[rev-vdW-DF2] clean Co(0001) single-crystal surface, ordered monolayer of the phosphonic acid C18H39O3P (R-PO(OH)2 → RPO3H* + ½ H2, R = octadecyl), 4.76 molecules per nm², 1 per cell (remark: not checked against measurements): grafting energy per molecule from the vapour onto the ungrafted surface (favourable when negative) = -3.15 eV, area-normalised energy of reaction between the uncoated substrate and the vapour (negative when exothermic) = -15.0 eV/nm², substrate workfunction (WF) before SAM deposition = 5.23 eV
[rev-vdW-DF2] clean Ni(111) single-crystal surface, ordered monolayer of the amine C10H6F17N (R-NH2 → RNH2*, R = 1H,1H,2H,2H-perfluorodecyl), 2.4 molecules per nm², 1 per cell (remark: not checked against measurements): grafting energy per molecule from the vapour onto the ungrafted surface (favourable when negative) = -1.81 eV, area-normalised energy of reaction between the uncoated substrate and the vapour (negative when exothermic) = -4.3 eV/nm², substrate workfunction (WF) before SAM deposition = 5.37 eV
[rev-vdW-DF2] pristine (110) face of RuAl, ordered monolayer of the thiol C12H23F3S (R-SH → RS* + ½ H2, R = 12,12,12-trifluorododecyl), 3.99 molecules per nm², 1 per cell (remark: not checked against measurements; r2SCAN+rVV10's magnetism here may be an artefact): grafting energy per molecule from the vapour onto the ungrafted surface (favourable when negative) = -3.20 eV, area-normalised energy of reaction between the uncoated substrate and the vapour (negative when exothermic) = -12.8 eV/nm², substrate workfunction (WF) before SAM deposition = 4.97 eV
[BEEF-vdW on rev-vdW-DF2 geometries] hydroxylated monoclinic HfO2(001), with 7.6 bridging OH per nm², ordered monolayer of the aminosilane C10H17NSi (O-H* + R-SiMe2(NMe2) → O-SiMe2R* + HNMe2, R = phenyl), 2.53 molecules per nm², 2 per cell (remark: not checked against measurements): grafting energy per molecule from the vapour onto the ungrafted surface (favourable when negative) = -0.59 eV
[BEEF-vdW on rev-vdW-DF2 geometries] pristine (100) face of TiN, ordered monolayer of the alcohol C18H38O (R-OH → RO* + ½ H2, R = octadecyl), 3.74 molecules per nm², 1 per cell (remark: not checked against measurements): grafting energy per molecule from the vapour onto the ungrafted surface (favourable when negative) = -2.38 eV, substrate workfunction (WF) before SAM deposition = 3.15 eV
[rev-vdW-DF2] bare Rh(111), ordered monolayer of the phosphonic acid C18H39O3P (R-PO(OH)2 → RPO3* + H2, R = octadecyl), 4.6 molecules per nm², 2 per cell (remark: not checked against measurements): grafting energy per molecule from the vapour onto the ungrafted surface (favourable when negative) = -2.22 eV, area-normalised energy of reaction between the uncoated substrate and the vapour (negative when exothermic) = -10.2 eV/nm², substrate workfunction (WF) before SAM deposition = 5.46 eV
[rev-vdW-DF2] pristine (10-10) face of AlN, ordered monolayer of the amine C10H6F17N (R-NH2 → RNH2*, R = 1H,1H,2H,2H-perfluorodecyl), 2.59 molecules per nm², 2 per cell (remark: not checked against measurements; protons moved, so the layer isn't quite the equation's product): grafting energy per molecule from the vapour onto the ungrafted surface (favourable when negative) = -3.31 eV, area-normalised energy of reaction between the uncoated substrate and the vapour (negative when exothermic) = -8.6 eV/nm²
[rev-vdW-DF2] bare tetragonal SrTiO3(001), TiO2-ended, ordered monolayer of the sulfonic acid C12H26O3S (R-SO3H → RSO3* + H*, R = dodecyl, H* on a surface anion), 2.2 molecules per nm², 2 per cell (remark: not checked against measurements): grafting energy per molecule from the vapour onto the ungrafted surface (favourable when negative) = -3.48 eV, area-normalised energy of reaction between the uncoated substrate and the vapour (negative when exothermic) = -7.7 eV/nm²
[rev-vdW-DF2] clean Ag(111) single-crystal surface, ordered monolayer of the thiol C11H25NS (R-SH → RS* + ½ H2, R = 11-aminoundecyl), 3.97 molecules per nm², 2 per cell (remark: not checked against measurements; without the metal adatoms that real thiolates bind): grafting energy per molecule from the vapour onto the ungrafted surface (favourable when negative) = -1.66 eV, area-normalised energy of reaction between the uncoated substrate and the vapour (negative when exothermic) = -6.6 eV/nm²
[r2SCAN+rVV10 on rev-vdW-DF2 geometries] clean Mo(110) single-crystal surface, ordered monolayer of the thiol C6HF5S (R-SH → RS* + ½ H2, R = pentafluorophenyl), 4.09 molecules per nm², 2 per cell (remark: not checked against measurements): grafting energy per molecule from the vapour onto the ungrafted surface (favourable when negative) = -2.97 eV, substrate workfunction (WF) before SAM deposition = 4.77 eV
[optB88-vdW on rev-vdW-DF2 geometries] clean rutile SnO2(110) slab, ordered monolayer of the phosphonic acid C6H2F5O3P (R-PO(OH)2 → RPO3H* + H*, R = pentafluorophenyl, H* on a surface anion), 3.11 molecules per nm², 2 per cell (remark: not checked against measurements; sensitive to the slab's thickness; protons moved, so the layer isn't quite the equation's product): grafting energy per molecule from the vapour onto the ungrafted surface (favourable when negative) = -3.81 eV
[optB88-vdW on rev-vdW-DF2 geometries] clean rutile TiO2(110) slab, ordered monolayer of the sulfonic acid C10H5F17O3S (R-SO3H → RSO3* + H*, R = 1H,1H,2H,2H-perfluorodecyl, H* on a surface anion), 2.61 molecules per nm², 1 per cell (remark: not checked against measurements; sensitive to the slab's thickness): grafting energy per molecule from the vapour onto the ungrafted surface (favourable when negative) = -3.43 eV